DFT results

GGA-PBEsol gives orthorhombic AsPRu (100) (space group Pmn2_1, orthorhombic) (4.4 Å thin film) a γ_surf of 1.80 J/m².
GGA-PBE gives a free-standing 2D crystal of silicon (remark: doubtful) a workfunction of 4.60 eV.
LDA predicts that trigonal AlGa2InSb4 (11-20) (space group P3m1, trigonal) (11.0 Å thin film) (remark: doubtful: it includes the strain energy of another functional's geometry) has a γ_surf of 0.52 J/m².
GGA-PBEsol predicts that cubic CdIn4MgO8 (space group F-43m, cubic) has an E_f of -1.83 eV atom⁻¹.
r²SCAN predicts that Ti2CuAl (space group Pmmm) has a density of states within about 0.2 eV of the Fermi energy of 0.874 states/eV per atom and a mean magnitude of the group velocity on the Fermi surface of 3.296 10⁵ m/s.
GGA-PBEsol predicts that a neutral Ca vacancy in Na4CaCS (space group P-6m2) (28-atom cell, from the pure elements) has an E_form of 0.75 eV.
HSE06@PBE gives a free-standing 2D crystal of BiSbTe3 an IP of 5.43 eV.
WC gives C16 Al2Cu (101) (9.4 Å thin film) a density of states within about 0.2 eV of the Fermi energy of 0.382 states/eV per atom.